Calculated properties

La2ZnRhO6 [P21/c], neutral O vacancy / r²SCAN / total magnetic moment change ΔM upon vacancy formation -2.01 μB
RhSbTe [P2_13], V_Te^{0} defect / r2SCAN+rVV10 / total magnetic moment change ΔM upon vacancy formation 0.00 μB
Y5Mo2O12 [C2/m], neutral O vacancy / r²SCAN / total magnetic moment change ΔM upon vacancy formation 0.00 μB
Ag2HgSiTe3Se [Cm], V_Se^{0} defect / r2SCAN+rVV10 / total magnetic moment change ΔM upon vacancy formation 0.00 μB